DFT results

## Ti7Te (space group Fm-3m, No. 225), pressure: 3 GPa
LDA (VWN) results
N(E) within ~0.2 eV of E_F: 1.375 states/eV per atom

## ZnIrBr6 (space group R-3)
BEEF-vdW results
N(E) within ~0.2 eV of E_F: 0.688 states/eV per atom

## WNi7 (space group I4/mmm)
r²SCAN results
N(E) within ~0.2 eV of E_F: 0.965 states/eV per atom

## VBSe (space group R-3m, No. 166)
HSE06 results
N(E) within ~0.2 eV of E_F: 0.202 states/eV per atom

## Mo2Ta5 (space group R-3m, No. 166)
EV93 results
N(E) within ~0.2 eV of E_F: 0.965 states/eV per atom

## Ni2KS2 (space group I4/mmm, No. 139)
HSE06 results
remark: doubtful: it relaxed to a cell whose proportions differ from the given one's by over 8%
N(E) within ~0.2 eV of E_F: 0.635 states/eV per atom

## Fe3Si2 (space group R-3m)
OFR2 results
N(E) within ~0.2 eV of E_F: 0.538 states/eV per atom
spin polarisation in the vicinity of the Fermi level: -67.10 %
largest local spin magnetic moment μ_spin: 1.702 μB

## Sn7Au2Ca (space group I4/mmm, No. 139), uniaxially strained by +1.5% along [001]
r2SCAN+SOC results
N(E) within ~0.2 eV of E_F: 0.410 states/eV per atom